Computed values

Q: What does DD-RSH-CAM give for substitutional rhodium on the tungsten site (Rh_W) in tungsten trioxide (P21/c, #14) (remark: a charge may not be stable)?
A: The zero-phonon line (ZPL) for hole capture at q = -1 is 1.94 eV, the reorganization energy for hole capture by the q = -1 defect is 1.29 eV, the mean phonon energy ħω for hole capture at q = -1 is 40 meV, the lower bound on the Huang–Rhys factor S for hole capture in charge state -1 is 32.5 and the classical hole capture barrier from the configuration coordinate diagram (initial charge -1) is 0.08 eV.

Q: What does HISS give for substitutional nickel on the boron site (Ni_B) in cubic boron arsenide (net magnetization 2 μB (q = -1), 1 μB (q = -2)) (remark: from an extrapolated curve; such barriers missed their lab check, and real ones can be far lower)?
A: The classical barrier for electron capture at charge state -1 (configuration-coordinate diagram) is 0.16 eV.